Calculated properties

Calculations on thermal ALD of NiSi2 on Si-terminated NiSi2(111) from Ni(tmeda)Cl2, then SiHCl3, then H2 (doses: 10 Pa for 2 s then 100 Pa for 10 s then 100 Pa for 10 s, with 5 s purges, tmeda: tetramethylethylenediamine) with a mean-field microkinetic model on r2SCAN+rVV10//rev-vdW-DF2 (worse than guessing on published processes) (remark: this model missed its lab check; growth from the precursor alone may be false; the model has no sink for the precursor's carbon, so any that stays limits growth; some by-products' volatility is assumed; the precursor may be bound too weakly, as this method favours another spin; saturation is unsure, as dense layers rebuild the surface; self-limited growth, off the film's composition; the amount may depend on the film's assumed reach) yield a net GPC (Ni, 400 °C) of 3.2 atoms/nm² and a net GPC (Si, 400 °C) of 2.0 atoms/nm².